When tetragonal InGaPSb (P-4m2) is calculated with r2SCAN, the V/N is 27.2 Å3/atom.
We ran PET-OMAD-S (machine-learned potential) on monoclinic Al2Mo5 (C2/m) and found that its V/N is 15.1 Å3/atom.